Simulation summary

Calculations on V6O13 (Cm) with r²SCAN+U yield a Fermi-level DOS projected onto V 3d orbitals (per eV per V atom) of 0.14 and a Fermi-level DOS projected onto O 2p orbitals (per eV per O atom) of 0.024.
Calculations on trigonal Ti2C (R-3m) with r2SCAN meta-GGA yield a rigidity modulus of 69.2 GPa, a Young modulus of 179 GPa, a Poisson's ratio σ of 0.29, a density ρ of 4.52 g/cm^3, a bulk modulus of 140 GPa and a universal elastic anisotropy (AU) of 3.4.
With r²SCAN+U, we obtain for ZnInMoO4 (Imma) a C44 of 61.1 GPa, a C55 of 66.2 GPa and a C66 of 50.3 GPa.
Calculations on Ba2AsS3Cl (Pnma) with r²SCAN+rVV10 yield a ⟨q_Bader⟩(Ba) of 1.53 e, a ⟨q_Bader⟩(As) of 0.73 e, a ⟨q_Bader⟩(S) of -0.99 e and a ⟨q_Bader⟩(Cl) of -0.83 e.
Calculations on BaPd2Te4 (P21/m) with r²SCAN+rVV10 yield a calculated minimum vertical band gap in the presence of SOC of 0.44 eV.
With r²SCAN+rVV10, we obtain for La3As2 (R-3m) a plasma energy of 1.73 eV, a vF,rms of 3.35 ×10⁵ m/s, a product of electrical resistivity ρ and carrier mean free path λ of 57.6 ×10⁻¹⁶ Ω m², a minimum plasma energy ħω_p of 0.95 eV, a largest intraband plasma frequency of 2.01 eV and a ρλ product along the best axis of 42.9 ×10⁻¹⁶ Ω m².
Calculations on Y4SnTe2S (Imma) with r²SCAN+rVV10 yield an optical reflectivity R at 450 nm of 32 %, an optical reflectivity R at 550 nm of 33 %, an optical reflectivity R at 633 nm of 34 % and an optical reflectivity R at 650 nm of 34 %.
With r2SCAN meta-GGA, we obtain for Sr2Au4Ga3Sb (P-4m2) a ΔHf of -0.6 eV atom⁻¹.
With HSE06 hybrid DFT, we obtain for Bi2MoO4(TeO3)2 (C2/c) a calculated direct band gap of 3.50 eV, a calculated band gap in the presence of spin-orbit coupling of 3.23 eV and a calculated minimum vertical band gap in the presence of SOC of 3.32 eV.
Calculations on Zr4AuN2 (Cmcm) with r2SCAN meta-GGA yield a density of states at the Fermi energy of 0.41 per eV per atom.
Calculations on Ni2PtZn4 (I4/mmm) with r2SCAN meta-GGA yield a Ni 3d PDOS per atom integrated over occupied states of 9.1, an occupied Ni 3d band center relative to the Fermi level of -1.61 eV, a Pt 5d PDOS per atom integrated over occupied states of 9.3, an occupied Pt 5d band center relative to the Fermi level of -4.27 eV, a Zn 3d PDOS per atom integrated over occupied states of 10 and an occupied Zn 3d band center relative to the Fermi level of -7.48 eV.
With r2SCAN meta-GGA, we obtain for CoGaAl (Pnma) a mean interband ε″ (800–2500 nm) of 27.